First-principles data

compound, space group, system, theory, remark, result, lab value
silicon dioxide, C2/m, -, r²SCAN, -, calculated density 1.68 g/cc; energy relative to competing phases 20 meV/atom; cohesive energy Ec 6.45 eV per atom, "SiO2 (phase not stated): density 2.65 g/cm³ (crystalline); SiO2 (α): cohesive energy 1851 kJ/mol, or 6.395 eV per atom (0 K, from formation enthalpies)"
Ca6Ga2O, P21/c, -, r²SCAN, the magnetic order is undecided, largest atom-resolved magnetic moment 0.19 μB; magnetisation μ0M 0.10 T; magnitude of the spin polarisation of the Fermi-level density of states 50 %, -
Tc3Ge(11-20) surface, P63/mmc, -, r²SCAN, -, workfunction 4.3 eV, -
Ni2Pt9CuZn3Al, Pmmm, -, r²SCAN, -, energy relative to competing phases 23 meV/atom; cohesive energy Ec 4.98 eV per atom, -
Y6Fe13Sn, I4/mcm, -, r²SCAN, -, G 46 GPa; modulus of elasticity 116 GPa, -
ordered Hf1.5Ti0.5O3(021) surface, Cmm2, -, r²SCAN, -, surface formation energy 1.4 J/m², -
HfAuAl, F-43m, -, an optimally tuned hybrid with spin-orbit coupling, -, computed energy gap 0.8 eV, -
Na5TlC12(BH4)2, P21/m, -, r²SCAN+rVV10, -, magnetic moment per atom 0.0 μB/atom, -
Mg2ZnBeTe4, Pc, -, r²SCAN+rVV10, -, computed energy gap 2.8 eV, -
uranium boron carbide(010) surface, Cmcm, sites: 1, "RPA, on RPBE's structures", -, RPA adsorption energy of H -0.18 eV, -
LiLaPd6B, F-43m, -, r²SCAN, -, calculated density 9.34 g/cc; energy relative to competing phases -34 meV/atom; cohesive energy Ec 4.65 eV per atom; N(EF) 0.18 per eV per atom, -
Bi2GeTe5, P-1, -, r²SCAN+rVV10, -, computed Eg (direct) 0.38 eV, -
copper(II) metavanadate, Pbcn, -, r²SCAN, -, cell volume per atom 13 A^3/atom, -
KLa2Te3(10-10) surface, P63/mmc, -, r²SCAN+rVV10, -, workfunction 2.7 eV, -
Y2Si4N7, P1, -, r²SCAN, -, calculated density 4.06 g/cc; energy relative to competing phases 60 meV/atom; cohesive energy Ec 6.10 eV per atom, -
RhPtSb2, P-6m2, -, r²SCAN, -, magnetic moment per atom 0.0 μB/atom, -
stannous oxide, Pca21, -, r²SCAN, -, formation enthalpy -1.4 eV per atom, "SnO (P4/nmm): formation enthalpy -68.4 kcal/mol, or -1.48 eV/atom (single crystal, 298 K)"
CuAsTe, P21/m, -, r²SCAN, -, cell volume per atom 26 A^3/atom, -
K3WO5, C2/c, -, r²SCAN+U, -, magnetic moment per atom 0.1 μB/atom, -
K2MnAs2O7, P-421m, V_O^× defect, r²SCAN+U, -, vacancy-induced change in total magnetic moment 0.00 μB, -
Y2W3O12, P213, interstitial Cu, "the study of a defect (r²SCAN, against HSE06's band edges)", -, "mid-gap defect formation energy in the most favourable chemical-potential limit 1.27 eV; Cu_i formation energy (EF at midgap, elemental Cu reference) 0.86 eV", -
Hf2Te, C2/m, -, r²SCAN, -, cell volume per atom 28 A^3/atom, -
Cs2CrO4, Pnma, "neutral O vacancy, O-rich", r²SCAN+U, -, ΔEf 3.8 eV, -
half-Heusler HfRhAs, -, -, r²SCAN, -, K0 165 GPa, -